First-principles data

- subsurface interstitial F under the N-terminated ε-TaN(10-11) surface, least strongly bound atom of the F adlayer (9.5 nm⁻², 8 per cell), lowest-energy site at a depth of up to 2.15 Å, other adatoms remaining on the surface: rev-vdW-DF2 (remark: metastable, as a structure with another adatom moved lies lower) F vibrational frequency (lowest of three modes, frozen lattice) 492 cm^-1, median of the three fluorine vibration frequencies in the rigid-lattice approximation 533 cm^-1, vibrational wavenumber of F in the frozen host (highest of its three modes) 538 cm^-1